First-principles data

Calculations on Al3BN2P2 [Cm] with HSE06 yield an average electron effective mass of 0.48 m_e.
With HSE06+D3(BJ), we obtain for MgThI6 [P-31m] an average electron effective mass of 0.81 m_e.
Calculations on BaZrS3 [Cmmm] with r²SCAN (remark: doubtful) yield an average electron effective mass of 0.33 m_e.
Calculations on Ag2PbGeCl6 [R3] with r²SCAN yield an average electron effective mass of 0.94 m_e.
With GGA-PBEsol, we obtain for AlPTeSe3 [P1] an average electron effective mass of 0.55 m_e.
Calculations on Ga2ZnSnN4 [Pm] with GGA-PBEsol (remark: doubtful: the gap is so narrow that the bands may be inverted) yield an average electron effective mass of 0.07 m_e.
With rVV10, we obtain for BaSeI [Immm] an average electron effective mass of 0.77 m_e.
Calculations on TaNb2Te6H3 [Cm] with LDA (remark: doubtful) yield an average electron effective mass of 0.38 m_e.
With SCAN+rVV10, we obtain for ordered Cd0.25Zn0.75Se0.5Te0.5 [R3m] an average electron effective mass of 0.09 m_e.
Calculations on CaMgTl2Br3Cl3 [P1] with LDA yield an average electron effective mass of 0.46 m_e.
With AK13, we obtain for Hf2PtS4Se2 [C2/m] (remark: doubtful) an average electron effective mass of 0.52 m_e.
Calculations on NaAgS [Cmme] with LDA yield an average electron effective mass of 0.34 m_e.
Calculations on PbH4O2BrCl [Cm] with GGA-PBEsol yield an average electron effective mass of 0.65 m_e.
With HSE06, we obtain for Mg2AlNbO6 [I4/m] an average electron effective mass of 0.39 m_e.
With r²SCAN, we obtain for ordered AgBS0.5Se1.5 [C2] an average electron effective mass of 0.30 m_e.
Calculations on ordered WOI1.5Br2.5 [P1] with r2SCAN+rVV10 yield an average electron effective mass of 0.59 m_e.
Calculations on post-aragonite strontium carbonate with GGA-PBEsol (remark: doubtful) yield an average electron effective mass of 2.31 m_e.
With r2SCAN+rVV10, we obtain for Ca6S5Te [C2/m] (remark: doubtful) an average electron effective mass of 0.41 m_e.
Calculations on Pb4O2F2IBr [Cmm2] with r²SCAN yield an average electron effective mass of 0.34 m_e.
With LDA, we obtain for In5GaP6 [P31m] an average electron effective mass of 0.05 m_e.
Calculations on Cd2MgS2Te [P3m1] with HSE06 yield an average electron effective mass of 0.18 m_e.
With MS-PBEl, we obtain for Zn3PI3 [Pm] an average electron effective mass of 0.19 m_e.
Calculations on LuTaO4 [Cmc21] with HSEsol yield an average electron effective mass of 1.54 m_e.
With r²SCAN, we obtain for Cd2Mg3ZnO6 [P1] an average electron effective mass of 0.28 m_e.
With TPSS, we obtain for BeGePAs [Cc] an average electron effective mass of 0.33 m_e.
Calculations on Sc2SSe2 [Immm] with r²SCAN yield an average electron effective mass of 0.46 m_e.
Calculations on BaSr4N2O2 [C2/m] with r2SCAN+D3(BJ) yield an average electron effective mass of 0.36 m_e.
Calculations on ordered BaAl0.5Ga1.5O4 [P1] with HSE06 yield an average electron effective mass of 0.40 m_e.
Calculations on SrScS2Cl [C2/m] with r²SCAN yield an average electron effective mass of 0.74 m_e.
With r²SCAN, we obtain for OsRuSb4 [P2/m] (remark: doubtful: the gap is so narrow that the bands may be inverted) an average electron effective mass of 0.71 m_e.
With LAK, we obtain for NaLi3TiS4 [P-43m] (remark: doubtful) an average electron effective mass of 2.07 m_e.
Calculations on Rb2PdF3Br [Amm2] with GGA-PBEsol (remark: doubtful) yield an average electron effective mass of 1.51 m_e.